1. rhombohedral platinum boride Pt3B2 (0001) (R-3c), B termination above 3 Pt: r2SCAN surface energy 1.6 J/m²
2. monoclinic copper gold indium oxide CuAu2InO6 (C2/c): HSE06 calculated layer band gap 2.15 eV
3. FexNi1−xB (x = 0.233) (Cmcm), disordered solid solution: r2SCAN volume 8 Å³ per atom
4. orthorhombic Sc4GeTe3 (010) (Cmmm), Sc termination above 2 Te: r2SCAN work function 3.3 eV